Calculated properties

formula & symmetry & case & theory & result \\
\hline
Ag2In2SnSb (silver indium tin antimonide) & P-4m2 & - & MACE-MPA-0 (machine-learned potential) & energy of formation 0.00 eV per atom \\
TiMoSi2 (titanium molybdenum silicide) & Pmm2 & (001) in-plane biaxial strain of +1.5% & optB88-vdW & density of states within about 0.2 eV of the Fermi level 0.459 states/eV per atom; mean Fermi velocity 5.300 10⁵ m/s \\
CuAu-ordered GaInSb2 & - & applied [100]–[001] shear of +5.4% & MACE-MPA-0 (machine-learned potential) & energy relative to the unstrained cell 8.689 meV/atom; shear stress 1.558 GPa \\
Hg2STe & Cm & - & DFT-PBEsol & volume 29.8 Å³ per atom \\